Simulation summary

r²SCAN+rVV10 gives a 2-atom Co cluster on bare CoSi2(111), ending in a Si-Co-Si trilayer (lowest flat-lying form) (remark: the flat form isn't level) a shortest Co-Co distance within the cluster of 2.42 Å, a shortest distance to a surface Si atom of 2.24 Å, a net Bader charge on the cluster of 0.14 e, a net Hirshfeld spin moment on the cluster of 3.5 μB and an adhesion energy against the free cluster frozen in this shape (positive if bound) of 7.55 eV.